Calculated properties

| formula | case | method | remark | result |
|---|---|---|---|---|
| amorphous oxide with a metal composition of In:Ga:Zn = 1:1:2 | O atom (bonded to 1 In, 1 Ga and 1 Zn; 3.55 Å from the defect) at an O vacancy holding one H (charge +1; as H on metal; the missing O was bonded to 1 In, 1 Ga and 2 Zn; nearest metals Ga at 1.8 Å, Zn at 2.2 Å, In at 2.5 Å, Zn at 2.9 Å and Ga at 3.2 Å) | r2SCAN meta-GGA | not checked against measurements; a learned potential made the glass; without the cell's charged background, about 0.2 eV higher per unit of positive charge; with the core hole its sign may differ | initial-state chemical shift of the O 1s binding energy from its mean in the defect-free film -0.29 eV; initial-state oxygen 1s core-electron binding energy minus that of the same atom without the defect 0.08 eV |
| amorphous InZnO_x (In/Zn = 5/1) | O atom (bonded to 4 In; 3.45 Å from the defect) at an O vacancy holding two H (charge 0; as two H on metals; the missing O was bonded to 3 In; nearest metals In at 2.0 Å, In at 2.3 Å, In at 2.5 Å, Zn at 2.9 Å and In at 3.4 Å) | r2SCAN meta-GGA | not checked against measurements; a learned potential made the glass; with the core hole its sign may differ | initial-state chemical shift of the O 1s binding energy from its mean in the defect-free film 0.15 eV; initial-state oxygen 1s core-electron binding energy minus that of the same atom without the defect 0.02 eV |
| amorphous oxide with a metal composition of In:Ga:Zn = 1:3:2 | O atom (bonded to 2 In and 2 Ga; 2.97 Å from the defect) (the higher in shift of 2 such) at interstitial H (charge -1; as a hydroxyl; nearest metals Zn at 2.7 Å, Ga at 2.7 Å, Ga at 2.9 Å, In at 2.9 Å and Ga at 3.2 Å) | r2SCAN meta-GGA | not checked against measurements; a learned potential made the glass; metals trap two of the electrons, and in HSE06 such forms are almost never as stable as charge +1; without the cell's charged background, about 0.2 eV higher per unit of positive charge; with the core hole its sign may differ | initial-state chemical shift of the O 1s binding energy from its mean in the defect-free film 0.61 eV; initial-state oxygen 1s core-electron binding energy minus that of the same atom without the defect 0.21 eV |
| amorphous InGaO_x (In/Ga = 3/1) | O atom (bonded to 2 In and 1 Ga; 3.13 Å from the defect) at interstitial H (charge -1; as H on metal; nearest metals In at 1.7 Å, In at 2.1 Å, In at 2.9 Å, Ga at 3.0 Å and In at 3.6 Å) | r2SCAN meta-GGA | not checked against measurements; a learned potential made the glass; usually not the lowest form at this charge; includes a lasting rearrangement of the glass; without the cell's charged background, about 0.2 eV higher per unit of positive charge; with the core hole its sign may differ | initial-state chemical shift of the O 1s binding energy from its mean in the defect-free film -0.34 eV; initial-state oxygen 1s core-electron binding energy minus that of the same atom without the defect 0.25 eV |
| amorphous oxide with a metal composition of In:Ga:Zn = 2:3:1 | O vacancy holding one H (charge -1; with two electrons trapped on metals) | r2SCAN meta-GGA | not checked against measurements; a learned potential made the glass; without the cell's charged background, about 0.2 eV higher per unit of positive charge; with the core hole its sign may differ; some sites may ionize in a larger cell; some sites aren't minima in HSE06; some sites include a lasting rearrangement of the glass; most sites are probably less stable than at charge +1 | mean of 30 per-site averages of the initial-state O 1s XPS binding energy shift for oxygen within 4 Å of the defect, with respect to the same atoms in its absence -0.05 eV; O 1s core-level shift ΔEB in the initial-state approximation, averaged over all O within 4 Å of the defect and referenced to those atoms without the defect (lowest value among 30 sites) -0.21 eV; initial-state O 1s core-level shift (CLS) in binding energy, averaged over O within a 4 Å radius of the defect versus the same atoms in the pristine host, highest among 30 defect sites 0.12 eV |
| amorphous GaZnO_x (Ga/Zn = 1/2) | O atom (bonded to 1 Ga and 2 Zn; 3.93 Å from the defect) at an O vacancy (charge +2; the missing O was bonded to 1 Ga and 2 Zn; nearest metals Zn at 2.3 Å, Zn at 2.6 Å, Ga at 2.9 Å, Zn at 3.1 Å and Zn at 3.1 Å) | r2SCAN meta-GGA | not checked against measurements; a learned potential made the glass; without the cell's charged background, about 0.2 eV higher per unit of positive charge; with the core hole its sign may differ | initial-state chemical shift of the O 1s binding energy from its mean in the defect-free film 0.22 eV; initial-state oxygen 1s core-electron binding energy minus that of the same atom without the defect 0.01 eV |
| non-crystalline InGaZnO4 | O atom (bonded to 1 In, 1 Ga and 1 Zn; 2.84 Å from the defect) at an O vacancy with one H 4.2 Å away (charge -1; as H on metal; the missing O was bonded to 2 In, 1 Ga and 1 Zn; the metals nearest to the vacant site are In at 1.6 Å, In at 2.0 Å, Zn at 2.2 Å, Ga at 3.3 Å and Ga at 3.4 Å) | r2SCAN meta-GGA | not checked against measurements; a learned potential made the glass; metals trap two of the electrons, and in HSE06 such forms are almost never as stable as charge +1; without the cell's charged background, about 0.2 eV higher per unit of positive charge; with the core hole its sign may differ | initial-state chemical shift of the O 1s binding energy from its mean in the defect-free film 0.09 eV; initial-state oxygen 1s core-electron binding energy minus that of the same atom without the defect 0.11 eV |
| amorphous oxide with a metal composition of In:Ga:Zn = 3:2:1 | O atom (bonded to 2 In and 2 Zn; 3.01 Å from the defect) at interstitial H (charge -1; as a hydroxyl; nearest metals Ga at 2.5 Å, In at 2.6 Å, Zn at 2.6 Å, Zn at 3.0 Å and In at 3.1 Å) | r2SCAN meta-GGA | not checked against measurements; a learned potential made the glass; it may ionize in a larger cell; metals trap two of the electrons, and in HSE06 such forms are almost never as stable as charge +1; includes a lasting rearrangement of the glass; without the cell's charged background, about 0.2 eV higher per unit of positive charge; with the core hole its sign may differ | initial-state chemical shift of the O 1s binding energy from its mean in the defect-free film -0.18 eV; initial-state oxygen 1s core-electron binding energy minus that of the same atom without the defect -0.06 eV |
| amorphous oxide with a metal composition of In:Ga:Zn = 3:1:1 | O atom (bonded to 2 In and 2 Zn; 3.57 Å from the defect) at interstitial H (charge -1; as a hydroxyl; nearest metals Ga at 2.4 Å, Zn at 2.5 Å, In at 2.6 Å, In at 2.8 Å and In at 2.9 Å) | r2SCAN meta-GGA | not checked against measurements; a learned potential made the glass; it may ionize in a larger cell; metals trap two of the electrons, and in HSE06 such forms are almost never as stable as charge +1; includes a lasting rearrangement of the glass; without the cell's charged background, about 0.2 eV higher per unit of positive charge; with the core hole its sign may differ | initial-state chemical shift of the O 1s binding energy from its mean in the defect-free film 0.26 eV; initial-state oxygen 1s core-electron binding energy minus that of the same atom without the defect -0.19 eV |
| amorphous InGaO_x (In/Ga = 1/5) | O atom (bonded to 1 In and 2 Ga; 3.67 Å from the defect) at an O vacancy (charge +2; the missing O was bonded to 3 Ga; nearest metals Ga at 1.8 Å, Ga at 2.0 Å, Ga at 2.3 Å, Ga at 2.5 Å and Ga at 3.2 Å) | r2SCAN meta-GGA | not checked against measurements; a learned potential made the glass; includes a lasting rearrangement of the glass; without the cell's charged background, about 0.2 eV higher per unit of positive charge; with the core hole its sign may differ | initial-state chemical shift of the O 1s binding energy from its mean in the defect-free film 0.00 eV; initial-state oxygen 1s core-electron binding energy minus that of the same atom without the defect 0.06 eV |
| amorphous oxide with a metal composition of In:Ga:Zn = 4:1:1 | O atom (bonded to 2 In and 1 Zn; 2.99 Å from the defect) at an O vacancy with one H 4.0 Å away (charge -1; as H on metal; the missing O was bonded to 4 In; the metals nearest to the vacant site are In at 1.7 Å, In at 1.9 Å, In at 2.0 Å, Zn at 3.7 Å and Ga at 3.8 Å) | r2SCAN meta-GGA | not checked against measurements; a learned potential made the glass; metals trap two of the electrons, and in HSE06 such forms are almost never as stable as charge +1; without the cell's charged background, about 0.2 eV higher per unit of positive charge; with the core hole its sign may differ | initial-state chemical shift of the O 1s binding energy from its mean in the defect-free film -0.16 eV; initial-state oxygen 1s core-electron binding energy minus that of the same atom without the defect 0.19 eV |
| amorphous InGaO_x (In/Ga = 1/1) | O atom (bonded to 2 In and 1 Ga; 3.20 Å from the defect) at an O vacancy holding one H (charge +1; as H on metal; the missing O was bonded to 1 In and 2 Ga; nearest metals Ga at 1.9 Å, Ga at 1.9 Å, In at 2.4 Å, In at 3.4 Å and Ga at 3.5 Å) | r2SCAN meta-GGA | not checked against measurements; a learned potential made the glass; without the cell's charged background, about 0.2 eV higher per unit of positive charge; with the core hole its sign may differ | initial-state chemical shift of the O 1s binding energy from its mean in the defect-free film 0.21 eV; initial-state oxygen 1s core-electron binding energy minus that of the same atom without the defect 0.34 eV |
| amorphous GaZnO_x (Ga/Zn = 1/5) | O atom (bonded to 2 Ga and 1 Zn; 2.96 Å from the defect) at an O vacancy (charge 0; the missing O was bonded to 2 Ga and 1 Zn; nearest metals Ga at 1.5 Å, Ga at 1.5 Å, Zn at 2.1 Å, Zn at 3.0 Å and Zn at 3.4 Å) | r2SCAN meta-GGA | not checked against measurements; a learned potential made the glass; with the core hole its sign may differ | initial-state chemical shift of the O 1s binding energy from its mean in the defect-free film 0.13 eV; initial-state oxygen 1s core-electron binding energy minus that of the same atom without the defect -0.18 eV |
| amorphous oxide with a metal composition of In:Ga:Zn = 10:1:1 | O atom (bonded to 3 In and 1 Zn; 2.99 Å from the defect) at interstitial H (charge -1; as a hydroxyl; nearest metals In at 2.6 Å, In at 2.6 Å, In at 2.8 Å, In at 2.9 Å and Zn at 2.9 Å) | r2SCAN meta-GGA | not checked against measurements; a learned potential made the glass; metals trap two of the electrons, and in HSE06 such forms are almost never as stable as charge +1; includes a lasting rearrangement of the glass; without the cell's charged background, about 0.2 eV higher per unit of positive charge; with the core hole its sign may differ | initial-state chemical shift of the O 1s binding energy from its mean in the defect-free film 0.35 eV; initial-state oxygen 1s core-electron binding energy minus that of the same atom without the defect -0.09 eV |
| amorphous oxide with a metal composition of In:Ga:Zn = 1:2:1 | O atom (bonded to 2 Ga and 1 Zn; 2.80 Å from the defect) at an O vacancy holding one H (charge +1; as H on metal; the missing O was bonded to 2 In, 1 Ga and 1 Zn; nearest metals Zn at 2.0 Å, In at 2.2 Å, In at 2.3 Å, Ga at 2.5 Å and In at 3.3 Å) | r2SCAN meta-GGA | not checked against measurements; a learned potential made the glass; without the cell's charged background, about 0.2 eV higher per unit of positive charge; with the core hole its sign may differ | initial-state chemical shift of the O 1s binding energy from its mean in the defect-free film -0.06 eV; initial-state oxygen 1s core-electron binding energy minus that of the same atom without the defect 0.01 eV |
| amorphous oxide with a metal composition of In:Ga:Zn = 2:1:3 | O atom (bonded to 2 In and 1 Zn; 2.81 Å from the defect) at an O vacancy (charge 0; the missing O was bonded to 3 In and 1 Zn; nearest metals In at 1.7 Å, Zn at 1.9 Å, In at 2.5 Å, In at 2.6 Å and In at 3.2 Å) | r2SCAN meta-GGA | not checked against measurements; a learned potential made the glass; includes a lasting rearrangement of the glass; with the core hole its sign may differ | initial-state chemical shift of the O 1s binding energy from its mean in the defect-free film 0.06 eV; initial-state oxygen 1s core-electron binding energy minus that of the same atom without the defect 0.42 eV |